DFT results

compound	space group	case	functional	remark	result
Hf₂TaSe₄Te₂	P3m1	ε_[1-100] = -0.5%, uniaxial	r2SCAN+D3(BJ)-ATM	-	calculated energy gap 0.00 eV
BaSrCrTaO₆	F-43m	-	AM05	not the ground state	total magnetic moment per atom 0.30 μB/atom
ScTiMn₄	F-43m	under biaxial strain of -3% in the (111) plane, other dimensions fixed	DFT-r2SCAN	doubtful	total magnetic moment per atom 0.55 μB/atom
CaMn₂Sb₂	P2₁/m	-	DFT-HSE06	doubtful	formation energy -0.56 eV atom⁻¹
inverse Heusler Mn₂CoSi	-	-	DFT-PBEsol	-	lowest zone-center optical phonon frequency (negative if imaginary) 249.8 cm⁻¹
Mg₄Cd₂TeSe₅	P1	+2% uniaxial deformation along [001], cell otherwise fixed	DFT-PBEsol	-	average distance from each atom to its closest neighbor 2.611 angstrom; smallest first-neighbour distance of magnesium 2.574 angstrom; longest Mg–X distance (X = first-shell neighbor) 2.780 angstrom
ScZr₃	Pmm2	lattice fixed to that of YZr₃	sX-LDA	-	calculated energy gap 0.00 eV
B5N4As	I-4	on the lattice of B5N4P	DFT-HSE06	-	calculated Eg^dir 4.600 eV
WTaSi2	P-6m2	on the lattice of WMoSi2	BEEF-vdW	-	density of electronic states g(E) within roughly 0.2 eV on either side of the Fermi level 0.543 states/eV per atom; average Fermi velocity 4.591 10⁵ m/s
Cd₆Se₃STe₂	C2	-	Stillinger-Weber (force field)	-	arithmetic mean of the Voigt and Reuss shear moduli 26.83 GPa; Young's modulus (Voigt–Reuss–Hill average) 68.18 GPa; highest phonon frequency at q = 0 for the cell used in the calculation 341.6 cm⁻¹; enthalpy of mixing ΔH_mix from the I-4m2 end members Cd₃Se₂Te and Cd₃S₂Te 1.267 meV/atom; VRH Poisson's ratio 0.271; vL (polycrystal) 3.872 km/s
WVSiN	Pmm2	-	optB88-vdW	-	average volume per atom 12.3 Å^3/atom
B1 NbC	-	ε_[111] = +0.75%, uniaxial	DFT-r2SCAN	-	density of electronic states g(E) within roughly 0.2 eV on either side of the Fermi level 0.354 states/eV per atom; average Fermi velocity 8.381 10⁵ m/s; energy difference ΔE with respect to the unstrained lattice 0.827 meV/atom; applied uniaxial stress (σ > 0 for tension) 3.328 GPa
KNaBaSn	F-43m	-	optB88-vdW	-	calculated energy gap 0.62 eV
CdAu5Al	P4/mmm	-	DFT-HSE06	-	density of electronic states g(E) within roughly 0.2 eV on either side of the Fermi level 0.289 states/eV per atom
WRu₃In₂	P4/mmm	-	SCAN+rVV10	-	density of electronic states g(E) within roughly 0.2 eV on either side of the Fermi level 0.548 states/eV per atom
Mg₃BN₃	P4/mmm	(001) biaxial strain, ε = -2%	DFT-PBEsol	-	lowest zone-center optical phonon frequency (negative if imaginary) 144.3 cm⁻¹; average lattice thermal conductivity at 300 K 22.29 W/m·K; κph(300 K) perpendicular to the c axis 26.04 W/m·K; mean κ_lat of the monoisotopic crystal at T = 300 K 23.07 W/m·K